We ran rev-vdW-DF2 on the reaction Ru(dmbd)(CO)3* + O* → Ru(CH3C(CH)C(CH2)CH3)(CO)3* + OH* on Ru(0001) precovered with 5.0 O per nm² (1.59 nm² cell, dmbd: 2,3-dimethylbutadiene) and found that its C-H distance in the transition state (breaking bond) is 1.37 Å, its H-O distance in the transition state (forming bond) is 1.28 Å, its magnitude of the transition state's imaginary frequency (rigid slab) is 1435 cm-1, its net Bader charge on the adsorbate in the transition state is -1.27 e and its zero-point correction to the forward barrier is -0.15 eV.
We ran rev-vdW-DF2 on the reaction Ir(CH2CHCH2)3* → Ir(CH2CHCH2)2(CH2CCH2)* + H* on Ir(211) and found that its C-H distance in the transition state (breaking bond) is 1.54 Å, its magnitude of the transition state's imaginary frequency (rigid slab) is 747 cm-1, its net Bader charge on the adsorbate in the transition state is -0.38 e and its zero-point correction to the forward barrier is -0.20 eV.
We ran rev-vdW-DF2 on c-[CH<sub>2</sub>CHCHCHCHCHCHCH]* + O* → c-[CCHCH<sub>2</sub>CHCHCHCHCH]* + OH* on Cu(111) and found that its C-H distance in the transition state (breaking bond) is 1.48 Å, its H-O distance in the transition state (forming bond) is 1.23 Å, its magnitude of the transition state's imaginary frequency (rigid slab) is 1475 cm-1, its net Bader charge on the adsorbate in the transition state is -1.30 e and its zero-point correction to the forward barrier is -0.18 eV.
We ran rev-vdW-DF2 on the reaction Rh(acac)2* → Rh(CH3C(O)CHC(CH2)O)(acac)* + H* on Rh(111) (acac: acetylacetonate) and found that its C-H distance in the transition state (breaking bond) is 1.41 Å, its magnitude of the transition state's imaginary frequency (rigid slab) is 724 cm-1, its net Bader charge on the adsorbate in the transition state is -0.43 e and its zero-point correction to the forward barrier is -0.13 eV.
We ran rev-vdW-DF2 on the reaction CH3C(O)2CHC(CH3)O* + O* → CH3C(O)2CHC(CH2)O* + OH* on Mo(111) and found that its C-H distance in the transition state (breaking bond) is 1.43 Å, its H-O distance in the transition state (forming bond) is 1.30 Å, its magnitude of the transition state's imaginary frequency (rigid slab) is 1461 cm-1, its net Bader charge on the adsorbate in the transition state is -2.89 e and its zero-point correction to the forward barrier is -0.12 eV.
When CH<sub>3</sub>CO* + O* → CH<sub>2</sub>CO* + OH* on W(110) is calculated with rev-vdW-DF2, the C-H distance in the transition state (breaking bond) is 1.51 Å, the H-O distance in the transition state (forming bond) is 1.19 Å, the magnitude of the transition state's imaginary frequency (rigid slab) is 1252 cm-1, the net Bader charge on the adsorbate in the transition state is -2.07 e and the zero-point correction to the forward barrier is -0.13 eV.